Relaxed structures from a DFT study of the gas-phase oxidative addition Pt(CH3)2(CO)2 + CH3CH2I → Pt(C2H5)(CH3)2I(CO)2

They can include metastable forms and fragments. Learned potentials proposed many of the starting structures.

A free molecule (6 C, 11 H, 1 I, 2 O and 1 Pt atoms, singlet), relaxed in ωB97X-D3(BJ):
21
pbc="F F F"
Pt 0.481 -0.083 0.609
C -0.651 1.082 -0.694
H -0.794 2.045 -0.186
H -1.636 0.602 -0.781
C -0.05 1.297 -2.077
H 0.164 0.344 -2.589
H 0.882 1.882 -2.03
H -0.749 1.86 -2.717
C -1.286 -0.136 1.696
H -1.662 0.891 1.791
H -1.124 -0.533 2.708
H -2.035 -0.757 1.185
C -0.222 -1.755 -0.429
H -1.086 -1.473 -1.044
H -0.536 -2.532 0.282
H 0.558 -2.174 -1.083
C 1.374 -1.208 2.075
O 1.782 -1.795 2.947
C 2.163 0.11 -0.517
O 3.109 0.238 -1.118
I 1.32 2.095 1.972
